DFT results

compound; system; method; remark; E_el(product complex) − E_el(separated reactants) [kJ/mol]
Si–N bond rupture upon HF attack on the silicon nitride model compound Si(OH)2F-NHSiH3 in aqueous media; microsolvated by 3 extra waters, 1 mol/L etchant, associative route; ωB97M-V/SMD//B3LYP-D4; this method missed its lab check; -110.7